r2SCAN+rVV10 run on clean rutile GeO2(110) surface, etch step *Ge + *OH + HCl(g) → *Ge-Cl + H2O(g) (HCl turning OH into H2O; once the site has reacted with 1 HCl), 1.07 nm² slab model (remark: sensitive to the slab's thickness) finished: length of the new Ge-Cl bond in the product = 2.18 Å